formula & case & theory & remark & result \\
\hline
single-silanol-terminated (101) surface of α-cristobalite SiO2 with a hydroxyl density of 4.9 nm⁻² & etch step (*NH)SiF(CH3)2 + HF(g) + H2O(g) → *NH2 + H2O(g) + SiF2(CH3)2(g) (HF breaking the last Si-N back bond, with H2O as the proton's relay), periodic slab with a lateral area of 1.63 nm² & HSE06-D3(BJ)//r2SCAN+rVV10 & r2SCAN+rVV10 missed its lab check on barriers; a higher saddle may lie on the way & forward barrier from the adsorbed state 0.84 eV; transition-state energy relative to the separated reactants -0.49 eV; activation energy of the reverse reaction starting from the adsorbed products 0.90 eV; effective activation energy E_a,eff (largest rise from any state to any subsequent state, desorption included) 0.95 eV \\
amorphous In-Ga-Zn oxide (In:Ga:Zn = 2:3:1) & O atom (bonded to 1 In, 1 Ga and 1 Zn; 3.01 Å from the defect) at an O vacancy with one H 3.9 Å away (charge -1; as H on metal; the missing O was bonded to 1 In, 2 Ga and 1 Zn; the metals nearest to the vacant site are Zn at 1.5 Å, Ga at 1.8 Å, Ga at 2.1 Å, Zn at 2.6 Å and In at 3.6 Å) & r2SCAN meta-GGA & such values missed their lab check; a learned potential made the glass; metals trap two of the electrons, and in HSE06 such forms are almost never as stable as charge +1; the sign means little, as η is near 1 & NQCC C_Q for ¹⁷O 4.43 MHz; EFG tensor asymmetry 0.91 \\